Simulation summary

Crystal  Symmetry  Case  Method  Remark  Result
orthorhombic V5Mn6Si  Cmmm  -  r2SCAN  doubtful  ΔE_f -0.30 eV atom⁻¹
AlB2-type ScB2  -  W_Sc defect, site fraction 1/8  HSE06  doubtful: it includes the strain energy of another functional's geometry  energy of substitution 0.27 eV
tetragonal BaMoFeP2  I-4m2  (100)-oriented surface, 5.8 Å thick layer  PBEsol  -  magnetization M 0.59 μB per atom
rhombohedral Pd3NiS8  R-3m  -  rev-vdW-DF2  -  volume per atom 18.8 Å^3/atom